Calculated properties

Formula & Theory & Remark & Result \\
\hline
PbHf0.75Sn0.25O3/Sr0.5Ca0.5HfO3 heterojunction on a (001) Sr0.5Ca0.5HfO3 substrate & a dielectric-dependent hybrid+SOC & this method failed a lab check: barrier for electrons & electron barrier from the first layer into the second layer 2.339 eV \\
Al0.625Ga0.375As0.375Sb0.625/GaAs0.1875Sb0.8125 on InP(001) & HSE06+SOC & - & electron barrier from the first layer into the second layer -0.301 eV; hole barrier from the first layer into the second layer -0.453 eV; computed band gap Eg of the first layer 1.384 eV; computed band gap Eg of the second layer 0.630 eV \\
orthorhombic Zr3AlN (021) grown on orthorhombic GeAsSe (001) & r²SCAN+rVV10 & - & minimum distance across the interface d_min 2.45 Å; dipole potential step across the interface -0.96 eV \\
trigonal Co2AlSi2 (11-20) grown on cubic ScN (100) & r²SCAN+rVV10 & this method failed a lab check: work of separation & ideal work of separation 2.01 J/m^2 \\
Si (111)/ZrSi interface, with segregated Pt & r²SCAN with HSE06 band edges & this method failed its lab check & φBn 0.28 eV; φBp 0.84 eV \\
crystalline Ti3Re/Al2O3, with 7 O/nm² at the interface & r²SCAN with HSE06 band edges & a learned potential made the glass; doubtful & φBp 4.686 eV \\
ZrSi on Si(111), with segregated Zn & r2SCAN & - & interfacial energy γ 0.97 J/m^2 \\
RhBi2 on H-terminated diamond(110) & r2SCAN & - & interfacial energy γ -0.29 J/m^2 \\